DFT results

With PBEsol, we obtain for InGaS3 (space group R3c) a hole effective mass (harmonic mean over directions) of 0.611 m_e, a shear modulus (VRH average) of 23.47 GPa, a Young's modulus (Voigt–Reuss–Hill average) of 64.28 GPa, a C11 of 134.6 GPa, a C12 of 79.85 GPa and a C13 of 48.70 GPa.
Calculations on P_C (next to 3 Hf and 3 Ti) in Hf3TiC4 (space group R-3m) (1 in every 16 substituted) with PBEsol yield a near-Fermi-level density of states (DOS, window half-width ≈ 0.4 eV) of 0.179 states/eV per atom.